Computed values

We ran HSE06 on MnFePtCo (space group Imm2) (-1.2% uniaxial strain along [100]) (remark: doubtful: it relaxed to a cell whose proportions differ from the given one's by over 8%) and found that its magnetization M is 0.0 μ_B/atom. When Sr2SiS4 (space group Ama2) is calculated with TM (remark: doubtful), the electron effective mass is 0.94 mₑ. When In<sub>2</sub>GaSe<sub>2</sub>S (space group P3m1) (at p = 0.5 GPa) is calculated with rev-vdW-DF2, the electron effective mass is 0.07 mₑ. We ran r2SCAN+rVV10 on YScAu<sub>2</sub>Si<sub>2</sub> (space group P3m1) (remark: doubtful: it includes the strain energy of another functional's geometry) and found that its formation enthalpy is -0.9 eV/atom. We ran TM on TaVSi6C8 (space group Pm) (+3% uniaxial strain along [100]) and found that its magnetization M is 0.1 μ_B/atom. When BaTl<sub>2</sub>O<sub>4</sub> (space group Cmcm) (+1% [001] uniaxial strain) is calculated with r²SCAN, the ΔE vs. the undeformed cell is 0.429 meV per atom and the stress along the uniaxial loading direction (positive for tension) is 0.954 GPa. We ran GGA-PBEsol on Mg<sub>2</sub>YSbO<sub>6</sub> (space group R3) ([0001]–[1-100] shear strain: +3.6%) and found that its ΔE vs. the undeformed cell is 3.903 meV per atom and its shear stress is 2.941 GPa. We ran GGA-PBEsol on body-centered cubic Ag and found that its DOS within ~0.2 eV of E<sub>F</sub> is 0.279 states/eV per atom, its mean Fermi speed is 13.76 10⁵ m/s, its elastic stiffness c11 is 108.1 GPa, its elastic stiffness c12 is 119.0 GPa and its elastic stiffness c44 is 68.19 GPa. We ran HSEsol on SbCr<sub>2</sub>AlO<sub>6</sub> (space group R3) and found that its bulk modulus is 213 GPa. When NiN<sub>4</sub>H<sub>6</sub>O<sub>4</sub> (space group C2/m) is calculated with GAM, the median optical excitation energy is 5.266 eV. When V<sub>4</sub>Nb<sub>2</sub>MoWS<sub>16</sub> (space group Amm2) is calculated with r2SCAN+rVV10, the DOS within ~0.4 eV of E<sub>F</sub> is 0.304 states/eV per atom, the spin polarisation in the vicinity of the Fermi level is -13.92 % and the maximum atom-resolved spin moment is 1.002 μB. We ran GGA-PBEsol on InGaNSb (space group P3m1) and found that its DOS within ~0.2 eV of E<sub>F</sub> is 0.212 states/eV per atom. We ran AM05 on KCO2H (space group Cmcm) (+2% biaxial strain in the (100) plane) and found that its hole eff. mass (directional harmonic avg.) is 2.577 mₑ. We ran rVV10 on C12H12N2Se2 (space group P-1) (remark: doubtful) and found that its hole eff. mass (directional harmonic avg.) is 1.816 mₑ. We ran GGA-PBEsol on Sb2O3 (space group P63mc) (at 12 GPa) and found that its optical absorption threshold at 10 per micron is 2.190 eV, its power reflection coefficient at 589 nm is 32.16 %, its refractive index at a wavelength of 589 nm is 3.566, its optical constant k at λ = 589 nm is 0.421, its refractive index at a wavelength of 193 nm is 1.984 and its optical constant k at λ = 193 nm is 2.255. In the lab, Sb2O3 (valentinite) at ambient pressure shows a refractive index of 2.35 (biaxial crystal). We ran HISS on IrCuN<sub>4</sub> (space group Cmmm) (remark: without LO-TO splitting) and found that its top zone-centre optical mode is 850 cm⁻¹. We ran GGA-PBEsol on D022 VAl<sub>3</sub> and found that its mean atomic volume is 14 Å³/atom. We ran GGA-PBEsol on ZnInGaSe<sub>3</sub>Te (space group P1) (P1 ordered phase, 67% dissimilar pairs) and found that its mean atomic volume is 27 Å³/atom. We ran r²SCAN on ZnGaAlS<sub>4</sub> (space group I-4) (biaxial ε<sub>∥</sub> = +1.2%, (001) plane) and found that its ε<sub>zz</sub> (z normal to the (001) plane) is -1.188 %. When RuCo<sub>3</sub>Ni (space group R3m) is calculated with PET-OMat-S (machine-learned potential), the bulk modulus is 198 GPa. When PbFCl-type ErOCl is calculated with HSE06, the maximum atom-resolved spin moment is 2.951 μB. When Pt<sub>8</sub>Zr (space group I4/mmm) is calculated with GFN1-xTB (tight binding), the mean atomic volume is 18 Å³/atom. When Cd<sub>3</sub>HgZn<sub>4</sub>Te<sub>8</sub> (space group R3m) is calculated with HSE06, the length of lattice vector a is 4.487 angstrom, the unit-cell parameter c is 88.34 angstrom, the crystal density is 5.887 g/cm^3 and the average nearest-neighbor distance ⟨d<sub>NN</sub>⟩ is 2.714 angstrom. We ran r²SCAN on ZrCo5 (space group F-43m) (remark: without LO-TO splitting) and found that its top zone-centre optical mode is 335 cm⁻¹.